Computed values

## (001) MoAl2 surface (space group Cmcm), 7.3 Å thin film
r²SCAN results
average distance from each atom to its closest neighbor: 2.593 Å
film thickness (nucleus to nucleus): 5.577 Å
shortest interatomic contact: 2.586 Å

## Zr2Zn2GaAl (space group P-6m2)
PET-MAD-S 1.6 (machine-learned potential) results
E_form: -0.52 eV atom⁻¹

## BaYAgS2Se (space group Cmcm), As incorporated on the Se sublattice (As(Se)), 1 of 6 replaced
PET-OMat-S (machine-learned potential) results
energy of substitution: 1.79 eV

## Hf2ZnC, (10-10) film, approximately 8 Å thick, indexed in the ordered unit cell, with In on the outermost Zn sites
r²SCAN results
density of states within about 0.2 eV of the Fermi energy: 0.569 states/eV per atom